r2SCAN-D4//PBE0-D3(BJ) run on gas-phase reaction RhCp(cod) + NH3 → Rh(NH2)(cod) + CpH, cod: 1,5-cyclooctadiene (remark: not checked against measurements) finished: enthalpy change of the reaction at 298 K = 199.4 kJ mol⁻¹
r2SCAN ΔSCF on r2SCAN+rVV10 geometries run on β-Si3N4(0001) with 6.0 OH and 6.0 NH per nm², surface O atom (bonded to H and Si; accepting an H bond from N, donating an H bond to N; level with the surface's top heavy atom; one of 9 alike) (remark: its lab check passed, but had no case like this; the surface is metastable, as it has a lower form) finished: O 1s BE (vs. E_vac, one-point calibration to experiment) = 537.84 eV
ωB97X-D3(BJ) run on gas-phase ligand exchange Ru(C2H5)Cp(CO)2 + SiH2Cl2 → RuCpCl(CO)2 + SiH2ClCH2CH3 finished: first reactant's reacting Ru–C bond length = 2.13 angstrom, Mayer bond order of the reacting Ru-C bond in the first reactant = 0.91, atomic charge of Ru in the first reactant from Hirshfeld population analysis = 0.33 e, bond distance d(Si–Cl) (reactant 2, reacting bond) = 2.04 angstrom, Mayer bond order (MBO) of the reactive Si–Cl bond in the second reactant = 1.18, Hirshfeld partial charge on the Si atom of the second reactant = 0.35 e
r2SCAN+rVV10//rev-vdW-DF2 run on reaction RuCp2* + H* → Ru(Cp)* + CpH* on Ru(10-11) (remark: this method puts whole depositions too far uphill) finished: reaction energy with each species adsorbed separately = -2.52 eV
PBEsol on HSE06 geometries run on m-hafnium dioxide, Mn substituting for Hf, charge -1, spin 2, about C1 symmetry, nucleus: O with 3 Hf at 2.08 to 2.18 Å and 1 Mn at 2.26 Å, 2.26 Å from the atom with the most spin finished: isotropic ¹⁷O hyperfine constant A_iso = -11.5 MHz, ¹⁷O dipolar hyperfine coupling T (A∥ = a_iso + 2T) = -1.84 MHz, quadrupolar coupling constant χ of oxygen-17 = -0.99 MHz, spin-up minus spin-down electron count in the atom's Voronoi cell = 0.057 electrons
PBEsol on rescaled r2SCAN geometries run on cubic tantalum metal (Ta) (No. 229), free-standing (110) nanofilm (thickness 1.4 nm), 6 atomic layers, 300 K, current along [001] (remark: not checked against measurements) finished: ballistic Landauer conductance per width = 30.0 G₀/nm, area-specific ballistic conductance G_bal/A = 1.67 ×10¹⁵ S/m², conductance per unit cross section relative to bulk in the ballistic limit = 0.904, ratio of electrical conductivity to that of the bulk for a common constant relaxation time = 0.814
r2SCAN+rVV10 run on (001)-(2×1) surface of Si, clean away from the reaction site, reaction BH2* → BH* + H* (decomposition of an adsorbed fragment; the group's H moves to a surface Si atom that is three or more bonds from its site, and its B atom bonds to a surface Si atom that is two bonds from its site) at neighbouring atoms of two dimers in one row (Si-BH2 and Si-H), 2.36 nm² cell (remark: this method missed its lab check on barriers; a state with two lone dangling bonds may have a lower, spin-polarized form; the reference surface isn't in its lowest form; the surface rearranged as it relaxed) finished: ΔE‡ = 1.35 eV, activation energy of the reverse reaction = 2.10 eV
r2SCAN ΔSCF on HSE06 geometries run on structural model 3 of SiO2 on (001)-oriented Si, Si atom (bonded to 4 Si at 2.35 to 2.57 Å; 2.1 Å from the defect's centre; 7.7 Å into the Si from the interface) at a Si vacancy (charge -2; 8.8 Å into the Si from the interface) in a stack (remark: atoms' shifts narrowly missed their lab check; one small model of the interface; the carrier is trapped on other atoms nearby; the frozen core made Si's shifts 12% too large in test molecules) finished: Si 2p core-level shift relative to the same atom in the defect-free structure = -0.87 eV
rev-vdW-DF2 run on reaction CO* → C* + O* on Ir(111) precovered with 3.9 CH per nm², 1.03 nm² cell (remark: this method missed its lab check on clean surfaces' barriers) finished: forward activation barrier from the adsorbed reactant = 3.42 eV, transition-state energy relative to the separately adsorbed products = 1.75 eV, transition-state energy relative to the gas-phase reactant = 1.41 eV, TS energy shift, covered minus clean surface, gas-referenced = 0.47 eV
DFT-PBEsol run on HfO2 in the antipolar Pbca phase with Sc substituting on 6.25% of cation sites and O-site vacancies on 1.56% (compensating) plus 1.56% (uncompensated) of O sites, stress-free, one quasi-random Hf30Sc2O62 cell (remark: not checked against measurements) finished: energy relative to the polar o-phase (Pca2_1) = -11.9 meV per formula unit
DFT-PBEsol run on vacancy-compensated ZB AlN (2.08% of cation sites and 2.08% of N sites vacant), stress-free, Al47N47 cell (remark: not checked against measurements) finished: energy relative to the wurtzite phase = 58.6 meV per formula unit
ωB97X-D3(BJ) run on gaseous IrFCl2⁻, doublet, anion of: dichlorofluoroiridium finished: zero-point energy = 0.104 eV
ωB97M-V//ωB97X-D3(BJ) run on the gas-phase dissociation RhH(PF3)2⁻ → RhH(PF3) + PF3⁻ (remark: not checked against measurements) finished: 0 K dissociation energy = 3.51 eV
DFT (LDA) run on monoclinic (P21/c) ZrO2 with La on 6.25% of the cation sites and W on 3.12% of the cation sites, stress-free, one quasi-random Zr29La2WO64 cell finished: ⟨ε^S⟩, static relative permittivity = 20.8, minimum principal value of the static relative permittivity tensor at fixed strain = 16.7, intermediate principal static dielectric constant at constant strain = 21.8, largest principal low-frequency dielectric constant, clamped (fixed strain) = 23.8
PBE0-D3(BJ) run on the gas-phase reaction Hf(iPr)Cl3 → HfCl3 + iPr finished: R(Hf-C_LG) in the reactant, LG = leaving group = 2.167 angstrom, total Wiberg-Mayer bond index to the leaving ligand = 0.88, relaxed force constant of the dissociating bond = 209 N/m, q_Bader(leaving ligand) in the reactant = -0.45 e, electronic dissociation energy to frozen fragments = 333 kJ mol⁻¹
optB88-vdW//rev-vdW-DF2 run on reaction Mo((CH3)3CN)2(N(CH3)2)2(g) + 2 SiCl4(g) + 5 H2(g) → MoSi2(s) + 2 CH3C(CH2)CH3(g) + 2 CH3NCH2(g) + 8 HCl(g) + 2 NH3(g) (remark: this method missed its lab check, putting depositions too far uphill) finished: ΔE_elec of reaction = 7.65 eV, ΔG_rxn (200 °C, each gas at 1 bar) = 2.82 eV, ΔG_rxn (300 °C, each gas at 1 bar) = 1.84 eV, ΔG_rxn (400 °C, each gas at 1 bar) = 0.86 eV
harmonic transition-state theory on r2SCAN+rVV10//rev-vdW-DF2 run on C2H2* -> CHC* + H* on PtSi(011) with Si termination, in the b < a < c setting (remark: the same calculation in rev-vdW-DF2 missed its lab check on barriers) finished: 200 °C forward rate constant, log10(k/s⁻¹) = -9.2, 300 °C forward rate constant, log10(k/s⁻¹) = -5.0, 400 °C forward rate constant, log10(k/s⁻¹) = -2.1, log10 of the site-normalized backward rate constant in s⁻¹ at unit coverages, 300 °C = -2.0, log10 γ at 300 °C, γ = reaction probability per gas-surface collision = -0.2
scalar-relativistic LDA run on an isolated pair of neutral Rb and Cd atoms, lowest electronic state found, spin-unrestricted (remark: unlike r2SCAN's) finished: excess of α over β electrons at an interatomic distance of 0.4 Å = 1
scalar-relativistic LDA run on isolated Na⁰–Cu⁰ atom pair, lowest electronic state found, relative to the separate atoms (remark: not checked against measurements) finished: interatomic potential energy U(r) at r = 0.45 Å = 849.4 eV, interatomic potential energy U(r) at r = 0.5 Å = 621.0 eV, interatomic potential energy U(r) at r = 0.6 Å = 353.8 eV, interatomic potential energy U(r) at r = 0.7 Å = 214.3 eV, interatomic potential energy U(r) at r = 0.8 Å = 131.9 eV, interatomic potential energy U(r) at r = 0.9 Å = 79.35 eV
DFT-r2SCAN run on Al segregated at the Σ3 (111)[1-10] symmetric tilt grain boundary in fcc Cu, most stable site, one solute atom per 0.66 nm² finished: smallest Al-Cu spacing around the Al solute = 2.54 angstrom, Bader charge of the Al solute = 1.75 e, Al solute Voronoi volume = 11.6 Å3
harmonic transition-state theory on RPBE//rev-vdW-DF2 run on acac ligand loss from AlH2(acac)* to give AlH2* and acac* on Al3Sc(111) with Al/Sc termination, acac: acetylacetonate (remark: the reactant is unbound in this method, so this means little) finished: 200 °C forward rate constant, log10(k/s⁻¹) = 10.4, 300 °C forward rate constant, log10(k/s⁻¹) = 10.9, 400 °C forward rate constant, log10(k/s⁻¹) = 11.2
ωB97X-D3(BJ) run on gaseous MoCp(CO), name: carbonyl(cyclopentadienyl)molybdenum (remark: a ground state's spin is unsure) finished: shortest central atom–ligand distance d(Mo–C) = 1.936 angstrom, longest Mo–C distance from the central atom to a ligand = 2.343 angstrom, C–Mo–Cg angle (Cg = Cp ring centroid) = 120 °
PBE0-D3(BJ)//ωB97X-D3(BJ) run on gas-phase dissociative electron attachment e⁻ + SiH3(vinyl) → SiH2(vinyl) + H⁻ (remark: not checked against measurements) finished: 0 K thermochemical threshold energy = 3.03 eV
DFT-HSE06 run on zinc-blende GaAs (F-43m), Si on Ga's site, in its lowest form at each charge finished: ΔE_f (q = +1, E_F = E_VBM) at a hydrostatic volume change ΔV/V_0 = -1.5% = -18 meV, ΔE_f (q = +1, E_F = E_VBM) at a hydrostatic volume change ΔV/V_0 = +1.5% = 18 meV, E_form(ε_biax = -2%) − E_form(ε_biax = 0), (001) plane, q = +1, E_F = E_V = 54 meV, E_form(ε_biax = +2%) − E_form(ε_biax = 0), (001) plane, q = +1, E_F = E_V = 165 meV, formation energy relative to the unstrained crystal at -1% strain under [110] uniaxial stress, charge +1, Fermi energy at the valence band edge = 53 meV, formation energy relative to the unstrained crystal at +1% strain under [110] uniaxial stress, charge +1, Fermi energy at the valence band edge = 40 meV
r2SCAN-D4//PBE0-D3(BJ) run on gas-phase reaction [AlMe2(vinyl)]2 → 2 AlMe2(vinyl) (remark: not checked against measurements) finished: dissociation enthalpy ΔH at 298 K = 129.3 kJ mol⁻¹
LAK on r2SCAN geometries run on low-density non-crystalline InGaZnO4 (mass density 5.24 g/cm³), O atom (bonded to 1 In and 2 Ga; 3.52 Å from the defect) at an O vacancy holding two H (charge 0; as two H on metals; the missing O was bonded to 2 Ga and 1 Zn; nearest metals Ga at 1.7 Å, Ga at 1.9 Å, Zn at 3.4 Å, In at 3.9 Å and Ga at 4.1 Å) (remark: such values missed their lab check; a learned potential made the glass) finished: C_Q (e²qQ/h) of ¹⁷O = 5.28 MHz
r2SCAN+rVV10//PBE0-D3(BJ) run on gas-phase reaction Ir(acac)(cod) → Ir(cod) + acac, acac: acetylacetonate, cod: 1,5-cyclooctadiene (remark: not checked against measurements) finished: molar reaction enthalpy at 298 K = 492.8 kJ mol⁻¹
rev-vdW-DF2//r2SCAN+rVV10 run on pristine Mo(110), reaction [C6H17N2Si]* + MoO2(acac)2 → acac* + [C6H17N2Si]MoO2(acac)* (MoO2(acac)2 = bis(acetylacetonato)dioxomolybdenum) at a full inhibitor layer of bis(dimethylamino)dimethylsilane (bound by SiMe2(NMe2)2 → SiC6H17N2* + ½ H2; 2.0 per nm²), 1.54 nm² cell (remark: not checked against measurements; from a constrained structure, not a true saddle) finished: energy of the transition state with respect to the separated reactants = 2.97 eV
transition-state theory on HSE06-D3(BJ)//r2SCAN+rVV10 with a ωB97M-V cluster correction run on (001)-oriented silicon with a chemisorbed hydrogen adlayer (2×1 reconstruction), reaction Si2Cl6(g) + H* → SiCl3* + SiHCl3(g) (exchange with a surface group; the two bonds swap partners) at a surface Ge atom next to Si, 2.36 nm² cell (remark: not checked against measurements; a lower path may exist) finished: decadic logarithm of the unimolecular rate constant (s⁻¹) for reaction of the adsorbed complex at 800 °C = 0.3, decadic logarithm of the unimolecular rate constant (s⁻¹) for reaction of the adsorbed complex at 1000 °C = 2.4
DFT (LDA) run on Mg-substituted polar orthorhombic HfO2 with Mg on 3.12% of cation sites and 1.56% of the O sites vacant to compensate it, clamped to the polar phase's (001) plane at +3% biaxial strain, in its own lowest orientation, one quasi-random Hf31MgO63 cell (remark: not checked against measurements) finished: relative energy (polar Pca2_1 film = 0) = -24.4 meV per formula unit
CCSD(T)//ωB97X-D3(BJ) run on gas-phase dissociative ionization e⁻ + ZrMeCl → ZrCl⁺ + CH3 + 2 e⁻ (remark: not checked against measurements; a ground state's spin is unsure) finished: 0 K thermochemical threshold energy = 9.65 eV
HSE06-D3(BJ)//r2SCAN+rVV10 run on amorphous SiO2 surface bearing 4.1 OH groups per nm², MoO2Cl2 adsorbed on a full inhibitor layer of (diethylamino)trimethylsilane (bound by SiMe3(NEt2) + H* → SiC3H9* + C4H11N; 2.8 per nm²), 1.45 nm² cell (remark: not checked against measurements; one patch of a glass that a learned potential made; the slab has a lower form) finished: molecular adsorption energy (negative if bound) = -0.61 eV